First-principles data

Formula	Symmetry	Method	Result
MgO₄Os	No. 65	DFT (r2SCAN)	E_form -1.7 eV per atom
Ge₃Hf₃Ni	No. 12	DFT (r2SCAN)	average QTAIM charge of Hf 1.45 e; average QTAIM charge of Ni -0.75 e; average QTAIM charge of Ge -1.19 e
In3O4F	Cc	DFT (r2SCAN)	mean Bader basin volume V_Bader of In 12.1 Å3; mean Bader basin volume V_Bader of O 14.3 Å3; mean Bader basin volume V_Bader of F 14.1 Å3
B₂GeNb₄P	No. 187	DFT (r2SCAN)	principal component of the electric field gradient at the germanium site -15.1 ×10²¹ V/m²; EFG asymmetry (Ge) 0.00; abs(CQ) for Ge 71.4 MHz; highest nuclear quadrupole resonance frequency of germanium 11.9 MHz; principal component of the electric field gradient at the boron site -0.04 ×10²¹ V/m²; principal component of the electric field gradient at the phosphorus site -1.84 ×10²¹ V/m²